Calculated properties

Task: estimate the GGA-PBEsol result for B2AsN in P-4m2 (+1.5% biaxial strain in the (001) plane, other dimensions held) (remark: without LO-TO splitting).
Answer: highest zone-center phonon frequency 819 cm-1